[r2SCAN meta-GGA] tetragonal Bi2O2Te (101) surface (I4/mmm, tetragonal), 11.4 Å thick film: specific surface energy = 0.44 J/m²
[PBE+D3(BJ)] trigonal ordered Ti0.5Zr0.5S2 (P3m1, trigonal), V(Ti)^{0}, 24-atom supercell, referenced to the pure elements: formation energy = 7.45 eV
[SevenNet-0 (machine-learned potential)] orthorhombic Ga2AlAs3 (010) surface (Imm2, orthorhombic), 12.1 Å thick film: specific surface energy = 0.54 J/m²
[optB88-vdW] trigonal TiPtSe4 (P-3m1, trigonal), V(Pt)^{0}, 24-atom supercell, referenced to the pure elements: formation energy = 3.08 eV